{"formula": "trigonal MgCd2Zn3Se6", "sg": "#156", "case": "neutral missing Cd atom (site 2 of 2), 36-atom simulation cell, with respect to the elemental phases", "xc": "MACE-MPA-0 (machine-learned potential)", "E_form [eV]": 2.5}